First-principles data

A Ga_Sn center (site 1 of 3) in CaNb6Sn6 in P6/mmm, No. 191 (on 1 of 12 sublattice sites) was studied in PBEsol+DMFT, where its largest lasting moment of a d shell in the paramagnet equals 0.111 μB and its largest instantaneous moment of a d shell equals 1.745 μB.

Within PBEsol+DMFT, AlCo3RuTi3 in C222_1, No. 20 is found to have a largest lasting moment of a d shell in the paramagnet of 0.410 μB, a largest instantaneous moment of a d shell of 1.587 μB and a mass enhancement of the quasiparticles of 1.573.

Within PBEsol+DMFT, CaCoGe2Ni in I-4m2, No. 119 is found to have a largest lasting moment of a d shell in the paramagnet of 0.392 μB and a largest instantaneous moment of a d shell of 1.429 μB.

Within PBEsol+DMFT, a neutral vanadium-on-Te antisite defect in Pt2Se4Te2V in C2/m, No. 12 (calculated in a cell of 27 atoms) is found to have a largest lasting moment of a d shell in the paramagnet of 2.528 μB and a largest instantaneous moment of a d shell of 2.820 μB.

Within PBEsol+DMFT, half-Heusler GePtTi in F-43m, No. 216 is found to have a largest lasting moment of a d shell in the paramagnet of 0.041 μB and a largest instantaneous moment of a d shell of 1.558 μB.

Within PBEsol+DMFT, NiSr3 in P6_322, No. 182 is found to have a largest lasting moment of a d shell in the paramagnet of 0.000 μB, a largest instantaneous moment of a d shell of 0.768 μB and a mass enhancement of the quasiparticles of 1.013.

Within PBEsol+DMFT, FeMgPtRh in F-43m, No. 216 is found to have a largest lasting moment of a d shell in the paramagnet of 2.938 μB and a largest instantaneous moment of a d shell of 3.061 μB.

An Au_Co center in CsCl-type CoSi in Pm-3m, No. 221 (12.5% Au-doped) was studied in PBEsol+DMFT, where its largest lasting moment of a d shell in the paramagnet equals 0.272 μB and its largest instantaneous moment of a d shell equals 1.344 μB.

Within PBEsol+DMFT, a Mn_Pd center in NbPd2 in Immm, No. 71 (25% Mn-doped) is found to have a largest lasting moment of a d shell in the paramagnet of 3.391 μB and a largest instantaneous moment of a d shell of 3.577 μB.

Within PBEsol+DMFT, a H_O center (next to 1 Ni and 2 W) in wolframite NiO4W (12.5% H-doped) (remark: not the ground state) is found to have a largest lasting moment of a d shell in the paramagnet of 1.816 μB and a largest instantaneous moment of a d shell of 1.879 μB.

Within PBEsol+DMFT, a neutral V_Se center in CrKSeTe in R3m, No. 160 (calculated in a cell of 28 atoms) is found to have a largest lasting moment of a d shell in the paramagnet of 3.904 μB and a largest instantaneous moment of a d shell of 4.033 μB.

Within PBEsol+DMFT, the CCrN2Ti2(010) surface in Immm, No. 71 (8.3 Å thick) is found to have a largest lasting moment of a d shell in the paramagnet of 3.220 μB and a largest instantaneous moment of a d shell of 3.448 μB.

Within PBEsol+DMFT, Al2Ru in Fddd, No. 70 is found to have a largest lasting moment of a d shell in the paramagnet of 0.009 μB and a largest instantaneous moment of a d shell of 1.405 μB.

Within PBEsol+DMFT, the Fe2Ni2Pd(100) surface in P4/mbm, No. 127 (6.7 Å thick) is found to have a largest lasting moment of a d shell in the paramagnet of 2.790 μB and a largest instantaneous moment of a d shell of 2.901 μB.

Within PBEsol+DMFT, the (100) surface of HfRhPtIn in I-4m2 (4.2 Å film) is found to have a largest lasting moment of a d shell in the paramagnet of 0.040 μB, a largest instantaneous moment of a d shell of 1.172 μB and a mass enhancement of the quasiparticles of 1.021.

PdPtCo2Ge2 in P4mm was studied in PBEsol+DMFT, where its largest lasting moment of a d shell in the paramagnet equals 0.472 μB and its largest instantaneous moment of a d shell equals 1.448 μB.

the Fe2MnNi2(110) surface in P4/mmm, No. 123 (3.5 Å thick) was studied in PBEsol+DMFT, where its largest lasting moment of a d shell in the paramagnet equals 3.978 μB and its largest instantaneous moment of a d shell equals 4.048 μB.

An As_Se center (4-fold site) in Cr4Se8Ti in P-3m1, No. 164 (on 1 of 16 sublattice sites) was studied in PBEsol+DMFT, where its largest lasting moment of a d shell in the paramagnet equals 3.207 μB and its largest instantaneous moment of a d shell equals 3.464 μB.

An Al_Mo center (site 2 of 3) in Mo3Se3Te5V in P3m1, No. 156 (on 1 of 9 sublattice sites) was studied in PBEsol+DMFT, where its largest lasting moment of a d shell in the paramagnet equals 0.832 μB and its largest instantaneous moment of a d shell equals 2.008 μB.

A neutral V_Se center in HgMnSe2 in P6_3/mmc, No. 194 (calculated in a cell of 32 atoms) was studied in PBEsol+DMFT, where its largest lasting moment of a d shell in the paramagnet equals 3.618 μB and its largest instantaneous moment of a d shell equals 3.774 μB.

A Ga_Pt center in HfIrNiPt in Pmmm, No. 47 (on 1 of 8 sublattice sites) was studied in PBEsol+DMFT, where its largest lasting moment of a d shell in the paramagnet equals 0.148 μB and its largest instantaneous moment of a d shell equals 1.032 μB.

Within PBEsol+DMFT, the CrMnNb2(110) surface in Fm-3m, No. 225 (6.5 Å thick) is found to have a largest lasting moment of a d shell in the paramagnet of 1.685 μB, a largest instantaneous moment of a d shell of 2.588 μB and a mass enhancement of the quasiparticles of 2.210.

Within PBEsol+DMFT, Cu3Ge5K2O14 in P-1, No. 2 is found to have a largest lasting moment of a d shell in the paramagnet of 0.868 μB and a largest instantaneous moment of a d shell of 0.942 μB.

A neutral Ru vacancy in Ba3Ru2ZnO9 in P-3m1 (30-atom cell) was studied in PBEsol+DMFT, where its largest lasting moment of a d shell in the paramagnet equals 1.843 μB and its largest instantaneous moment of a d shell equals 2.317 μB.